{"compound": "the gas-phase ion-pair formation e⁻ + Hf(OEt)2 → Hf(OEt)⁺ + OEt⁻ + e⁻", "method": "PBE0-D3(BJ)//ωB97X-D3(BJ)", "remark": "not checked against measurements", "thermochemical threshold E_th(0 K) [eV]": 9.54}
{"compound": "amorphous InGaZnO₄ quenched at 3 K/ps", "system": "In atom (bonded to 6 O; 3.90 Å from the defect) at an O vacancy holding one H (charge +1; as H on metal; the missing O was bonded to 1 In, 1 Ga and 2 Zn; nearest metals Zn at 1.7 Å, Zn at 1.8 Å, Ga at 2.1 Å, In at 3.0 Å and Zn at 3.2 Å)", "method": "LAK on r²SCAN geometries", "remark": "such values missed their lab check, which had only other elements; a learned potential made the glass; includes a lasting rearrangement of the glass", "QCC C_Q for In-115 [MHz]": -213}
{"compound": "Ag adatom on free-standing 1H-WSe₂ monolayer with a WSe_3 vacancy cut from the upper face, one W removed with three of its Se neighbours", "system": "at the transition state for crossing the sheet", "method": "r²SCAN+rVV10", "deformation energy of the sheet [eV]": 0.74}
{"compound": "gas-phase electron-impact dissociative ionization (LiCl)2 + e⁻ → LiCl⁺ + LiCl + 2e⁻", "method": "r²SCAN-D4//ωB97X-D3(BJ)", "remark": "not checked against measurements", "thermochemical threshold E_th(0 K) [eV]": 11.79}
{"compound": "SiO₂(101) surface in the α-cristobalite phase with a silanol number of 4.9 OH/nm² (single silanols)", "system": "etch step (*O)3SiBr + HF(g) + H2O(g) → (*O)2SiBrF + *OH + H2O(g) (HF breaking the Si-O back bond, with H2O as the proton's relay), in-plane cell area of 1.63 nm²", "method": "r²SCAN+rVV10", "final-state length of the newly formed Si–F bond [Å]": 1.59, "final-state length of the newly formed O–H bond [Å]": 0.96}
{"compound": "porous organosilicate glass (SiCOH) with two methyl groups to three Si (modelled as Si27C18O45H54)", "system": "reaction Si-CH3 + H2 → Si-H + CH4 of one molecule with one Si-CH3 bond, at one 1.84 Å bond picked as typical, with the attacked Si bonded to 3 O and 1 C, and the leaving C to 3 H and 1 Si at angles of 111°, 111° and 112° to the bond", "method": "transition-state theory on r²SCAN+rVV10", "remark": "not checked against measurements; the glass is a bond-switching model; other bonds change too; may be several orders of magnitude too high; no tunnelling or back reaction", "base-10 logarithm of the unimolecular rate constant in s⁻¹ for reaction of the pre-reactive complex at 25 °C": -41.8, "reaction rate per bond at 25 °C in equilibrium with a gas reservoir at 1 bar (log10 of the value in s⁻¹)": -44.0}
{"compound": "gaseous Cr(PF3)3⁺", "system": "sextet, cation of: tris(trifluorophosphine)chromium", "method": "ωB97X-D3(BJ)", "distance between the central Cr atom and a coordinating P atom [Å]": 2.502, "smallest ∠(P–Cr–P) [°]": 119, "widest P–Cr–P angle [°]": 121}
{"compound": "clean Mo(110) surface versus an a-SiO₂ surface with 4.1 OH groups per nm²", "system": "initial uptake of MoO2Br2 after the inhibitor acetylacetone (enol) (100 Pa; a layer with a one-molecule gap in each cell wherever it stays), partial pressure of the precursor: 10 Pa", "method": "transition-state theory on r²SCAN+rVV10 (no better than guessing on published processes)", "remark": "this method missed its lab check on sticking probabilities; first steps on ideal surfaces, not a film's selectivity; one patch of a glass that a learned potential made; the limits are for a further step that takes 1 s or no time; the slab has a lower form; this approach missed its lab check on selectivity; uptake on Mo(110) may be too high", "minimum log10 ratio of the uptake rate on Mo(110) to that on SiO₂ at 250 °C": 2.2, "minimum log10 ratio of the uptake rate on Mo(110) to that on SiO₂ at 400 °C": 2.8, "minimum log10 ratio of the uptake rate on Mo(110) to that on SiO₂ at 550 °C": 3.2, "orders of magnitude by which uptake on Mo(110) is faster than on SiO₂ at 250 °C, upper limit": 4.6, "orders of magnitude by which uptake on Mo(110) is faster than on SiO₂ at 400 °C, upper limit": 4.7, "orders of magnitude by which uptake on Mo(110) is faster than on SiO₂ at 550 °C, upper limit": 4.7}
{"compound": "dissociative electron ionisation of an isolated CF₃CHFCHF₂ molecule giving neutral CF₃CHFCHF, F⁺ and 2 outgoing electrons", "system": "parent molecule: 1,1,1,2,3,3-hexafluoropropane", "method": "PBE0-D3(BJ)//ωB97X-D3(BJ)", "thermochemical threshold E_th(0 K) [eV]": 22.25}
{"compound": "BH₂OC(CH₃)(CHC(CH₃)(O)) surface species on Ru(101̄5)", "method": "optB88-vdW//rev-vdW-DF2", "remark": "the same calculation in rev-vdW-DF2 missed its lab check on binding energies", "free energy of adsorption with harmonic vibrational contributions at 200 °C and 10 Pa [eV]": -1.56, "free energy of adsorption with harmonic vibrational contributions at 300 °C and 10 Pa [eV]": -1.25, "free energy of adsorption with harmonic vibrational contributions at 400 °C and 10 Pa [eV]": -0.94}
{"compound": "vdW heterojunction of 1L PtSe₂ on 1L ZrS₂ with antiparallel AbC-BaC stacking order", "system": "stacking listed bottom to top, anions in uppercase, layers strained to a common in-plane lattice constant", "method": "HSE06-D3(BJ) on r²SCAN+rVV10 geometries", "remark": "not checked against measurements", "dipole potential step (upper vacuum relative to lower vacuum) [mV]": -101.0}
{"compound": "O adsorbed on clean RuAl(110), coverage 16.0 nm⁻²", "system": "reaction H2O(g) → O(surface) + H2(g), cell area 1.00 nm²", "method": "rev-vdW-DF2//r²SCAN+rVV10", "remark": "r2SCAN+rVV10 missed its lab check; a rebuilt layer, which a real surface needn't reach; r2SCAN+rVV10's magnetism here may be an artefact", "mean energy of reaction for building up this coverage from zero [eV]": -1.46}
{"compound": "amorphous In-Ga-Zn oxide (In:Ga:Zn = 10:1:1)", "system": "O atom (bonded to 3 In; 3.55 Å from the defect) at an O vacancy holding one H (charge -1; as H on metal; the missing O was bonded to 3 In; nearest metals In at 2.1 Å, In at 2.2 Å, In at 2.4 Å, Ga at 2.9 Å and In at 3.5 Å)", "method": "r²SCAN", "remark": "such values missed their lab check; a learned potential made the glass; it may ionize in a larger cell; metals trap two of the electrons, and in HSE06 such forms are almost never as stable as charge +1; includes a lasting rearrangement of the glass", "¹⁷O quadrupole coupling constant (C_Q) [MHz]": 5.18, "asymmetry η_Q of the quadrupole coupling tensor": 0.44}
{"compound": "tetragonal (P42/nmc) phase of Hf₀.₅Zr₀.₅O₂ doped with Mn on 9.38% of cation sites, with 4.69% of the O sites vacant for charge compensation", "system": "relaxed lattice parameters and positions (zero stress), one Zr₁₅Hf₁₄Mn₃O₆₁ SQS, no configurational averaging", "method": "r²SCAN+rVV10", "remark": "the tetragonal cell is distorted, and is tetragonal only on average; an electronic state is unsure", "mean atomic charge of Mn from Bader analysis [e]": 1.54, "mean atomic charge of Hf from Bader analysis [e]": 2.73, "mean atomic charge of Zr from Bader analysis [e]": 2.69, "mean atomic charge of O from Bader analysis [e]": -1.36}
{"compound": "gas-phase abstraction Cu(iPr-amd) + CH3 → Cu(CH3CH(CH3)NC(CH3)NC(CH3)CH3) + CH4", "system": "iPr-amd: N,N'-diisopropylacetamidinate", "method": "PBE0-D3(BJ)//ωB97X-D3(BJ)", "remark": "the same calculation in ωB97M-V missed its lab check on transition metals' reaction enthalpies", "ΔH_rxn at 298 K [kJ mol⁻¹]": -109.9}
{"compound": "amorphous In-Ga-Zn oxide (In:Ga:Zn = 3:1:1)", "system": "O atom (neighbours In at 2.09 Å (which has 5 O), In at 2.17 Å (5 O), In at 2.19 Å (5 O); 2.44 Å from the defect) at an O vacancy (charge +2; the missing O was bonded to 4 In; nearest metals In at 2.3 Å, In at 2.4 Å, In at 2.5 Å, In at 2.6 Å and In at 3.6 Å)", "method": "HSE06 ΔSCF on r²SCAN geometries", "remark": "not checked against measurements; a learned potential made the glass; without the cell's charged background, about 0.2 eV higher per unit of positive charge", "O 1s core-level binding energy shift relative to the O average in the defect-free film [eV]": 0.25}